Simulation summary

compound & symmetry & functional & formation energy [eV per atom] \\
\hline
ordered Mg₀.₅Cd₀.₅Se₀.₅S₀.₅ & #7 & GGA-PBEsol & -0.89 \\